Tantalum replacing silicon at the Shockley partial of 30° character in cubic silicon (Si) in Fd$\bar{3}$m, no. 227 (Burgers vector 1/6⟨112⟩, line along ⟨110⟩, glide plane (111), core structure: glide set, with its core atoms paired along the line, one defect per 15.4 Å of line) was studied in HSE06 on r2SCAN geometries (remark: the same calculation in r2SCAN missed its lab check), where its binding energy to the dislocation (positive if they attract, Fermi level 0.16 eV above the valence band) equals 1.48 eV and its binding energy to the dislocation (positive if they attract, Fermi level 1.11 eV above the valence band) equals 0.92 eV. Within RPBE on PBEsol geometries, substitutional Ag on the Ta site at the 1/2⟨111⟩ 71° mixed dislocation in cubic tantalum (Ta) in Im$\bar{3}$m, no. 229 (slip vector 1/2⟨111⟩ on (110), line sense along ⟨111⟩, one defect per 8.5 Å of dislocation length) (remark: the same calculation in r2SCAN missed its lab check) is found to have a binding energy to the dislocation (positive if they attract) of 0.19 eV. C_P substitutional defect at a 90° Shockley partial with P core in cubic indium phosphide (InP) in F$\bar{4}$3m, no. 216 (Burgers vector 1/6⟨112⟩, line along ⟨110⟩, glide plane (111), core structure: glide set, with the double-period reconstruction, one defect per 16.7 Å of line) was studied in r²SCAN (remark: this method missed its lab check in Si; includes the potential of a charged line, which depends on the cell), where its binding energy to the dislocation (positive if they attract, Fermi level 0.49 eV above the valence band) equals 0.58 eV and its binding energy to the dislocation (positive if they attract, Fermi level 1.03 eV above the valence band) equals 0.58 eV. Selenium replacing germanium at the Shockley partial of 90° character in cubic germanium (Ge) in Fd$\bar{3}$m, no. 227 (Burgers vector 1/6⟨112⟩, line along ⟨110⟩, glide plane (111), core structure: glide set, with the double-period reconstruction, one defect per 16.1 Å of line) was studied in r²SCAN (remark: this method missed its lab check in Si), where its binding energy to the dislocation (positive if they attract, Fermi level 0.02 eV above the valence band) equals 0.90 eV and its binding energy to the dislocation (positive if they attract, Fermi level 0.24 eV above the valence band) equals 1.20 eV.